* Al(110) surface carrying 8.9 adsorbed nitrogen atoms per nm², with no termination before adsorption, reaction 1/2 N2(g) → N(surface), surface area of 0.90 nm² per cell: rev-vdW-DF2//r²SCAN+rVV10 (remark: r2SCAN+rVV10 missed its lab check; a rebuilt layer, which a real surface needn't reach) mean energy change of the reaction on going from zero to this coverage -1.93 eV, mean differential reaction energy over the coverage step from 6.7 per nm² to this coverage -2.38 eV
* Cu(100) surface carrying 11.8 adsorbed iodine atoms per nm², with no termination before adsorption, reaction 1/2 I2(g) → I(surface), surface area of 1.01 nm² per cell: r²SCAN+rVV10 (remark: this method missed its lab check; a rebuilt layer, which a real surface needn't reach) mean energy change of the reaction on going from zero to this coverage -1.27 eV, mean differential reaction energy over the coverage step from 7.9 per nm² to this coverage -0.37 eV
* Si(110):H, one H on each top Si atom, after substituting F for 7.2 H per nm², reaction H(surface) + 1/2 F2(g) → F(surface) + 1/2 H2(g), surface area of 1.25 nm² per cell: rev-vdW-DF2//r²SCAN+rVV10 (remark: r2SCAN+rVV10 missed its lab check on metals) mean energy change of the reaction on going from zero to this coverage -3.65 eV
* initially bare monoclinic HfO2(-111), after replacing 6.9 O per nm² by 2 Br each, reaction O(surface) + 2 HBr(g) → 2 Br(surface) + H2O(g), 1.31 nm² cell: RPA@PBEsol//r²SCAN+rVV10 (remark: not checked against measurements; a rebuilt layer, which a real surface needn't reach) mean energy change of the reaction on going from zero to this coverage -0.49 eV
* initially bare wurtzite ZnO(10-10), after replacing 8.9 O per nm² by S, reaction O(surface) + H2S(g) → S(surface) + H2O(g), 1.34 nm² cell: RPBE//r²SCAN+rVV10 (remark: not checked against measurements; a rebuilt layer, which a real surface needn't reach) mean energy change of the reaction on going from zero to this coverage -0.90 eV, mean differential reaction energy over the coverage step from 6.0 per nm² to this coverage -1.01 eV
* rearranged bare (010)-oriented beta-Ga2O3 surface that has adsorbed 10.2 × 10¹⁴ HBr molecules/cm², reaction HBr(g) → HBr(surface, split or whole), surface area of 1.37 nm² per cell: r²SCAN+rVV10 (remark: not checked against measurements; a rebuilt layer, which a real surface needn't reach) mean energy change of the reaction on going from zero to this coverage -1.69 eV, mean differential reaction energy over the coverage step from 7.3 per nm² to this coverage -0.82 eV
* rearranged form of amorphous SiO2 with F, after replacing 0.7 O per nm² by 2 F each, reaction O(surface) + 2 HF(g) → 2 F(surface) + H2O(g), 1.45 nm² cell: rev-vdW-DF2//r²SCAN+rVV10 (remark: not checked against measurements; one patch of a glass that a learned potential made) mean energy change of the reaction on going from zero to this coverage -1.24 eV
* Ru(0001) surface with a (2×2) quarter-monolayer oxygen overlayer at hcp sites and 15.9 subsequently adsorbed fluorine atoms per nm², reaction 1/2 F2(g) → F(surface), surface area of 1.01 nm² per cell: RPBE//r²SCAN+rVV10 (remark: r2SCAN+rVV10 missed its lab check; a rebuilt layer, which a real surface needn't reach) mean energy change of the reaction on going from zero to this coverage -2.09 eV, mean differential reaction energy over the coverage step from 11.9 per nm² to this coverage -1.51 eV
* Mo(110) surface carrying 7.2 adsorbed bromine atoms per nm², with no termination before adsorption, reaction Br(g) → Br(surface), surface area of 0.84 nm² per cell: RPBE//r²SCAN+rVV10 (remark: r2SCAN+rVV10 missed its lab check) mean energy change of the reaction on going from zero to this coverage -3.19 eV
* initially bare Ge(100), with buckled dimers (p(2×2)), after adsorbing 1.6 O per nm², reaction O(g) → O(surface), 1.28 nm² cell: rev-vdW-DF2//r²SCAN+rVV10 (remark: r2SCAN+rVV10 missed its lab check on metals; a rebuilt layer, which a real surface needn't reach) mean energy change of the reaction on going from zero to this coverage -5.52 eV
* initially bare Si0.5Ge0.5(100), with buckled dimers (p(2×2)), after adsorbing 9.8 F per nm², reaction F(g) → F(surface), 1.23 nm² cell: r²SCAN+rVV10 (remark: this method missed its lab check on metals; a rebuilt layer, which a real surface needn't reach; one random arrangement of the alloy) mean energy change of the reaction on going from zero to this coverage -5.39 eV
* InGaZnO4 (amorphous, initially bare) after HCl adsorption to a surface coverage of 7.7 per square nanometer, reaction HCl(g) → HCl(surface, split or whole), surface area of 1.16 nm² per cell: HSE06//r²SCAN+rVV10 (remark: not checked against measurements; a rebuilt layer, which a real surface needn't reach; one patch of a glass that a learned potential made) mean energy change of the reaction on going from zero to this coverage -1.51 eV, mean differential reaction energy over the coverage step from 6.0 per nm² to this coverage -1.06 eV